* Sn2SiGeS8 (C2): r2SCAN+rVV10 (remark: doubtful) electron effective mass m* 0.47 m0
* MgZn2O3 (P3m1), neutral missing O atom (V(O)) (site 2 of 6), 36-atom supercell: GGA-PBEsol average outward displacement of the defect's nearest neighbors -0.227 Å, maximum displacement of a host atom from its unrelaxed position 0.318 Å
* PdAs2 (C2/c): PET-OMat-S (machine-learned potential) bulk modulus B0 75 GPa
* purple gold (Al2Au), (111) face, 10.4 Å thick layer: LDA (remark: doubtful) near-Fermi-level density of states (DOS, window half-width ≈ 0.2 eV) 0.486 states/eV per atom
* Co2NiCu2 (Immm): EAM (force field) bulk modulus B0 156 GPa
* SnSi3C4 (P3m1), (11-20) surface, 4.8 Å film: GGA-PBEsol calculated energy gap 0.0 eV
* LaYNi2C4 (Pmm2), neutral La on the Y site (La(Y)), 32 atoms per supercell, pure elements as reference: r²SCAN defect formation enthalpy ΔHf 0.3 eV
* IrCuAl2 (Cmme), neutral missing Cu atom (V(Cu)), 32-atom supercell: r²SCAN average outward displacement of the defect's nearest neighbors -0.038 Å, maximum displacement of a host atom from its unrelaxed position 0.085 Å
* Ge3Si3N8 (R3), Ga substituting for Si, 1 in 6: MACE-MPA-0 (machine-learned potential) substitution energy 2.1 eV
* BiNbC2 (R3m), two-dimensional (2D) nanosheet, 2-layer slab: GGA-PBE (remark: doubtful: the k-points may have missed a band edge, or a crossing of bands) workfunction 5.7 eV
* Zr3C2N (P-31m), C-site O (O(C)) (site 1 of 3), 1 of 12 replaced: GGA-PBEsol substitution energy -4.4 eV
* Fe2Ni3 (C2/m), (100) face, 10.7 Å thick layer: GGA-PBEsol surface formation energy 2.7 J/m2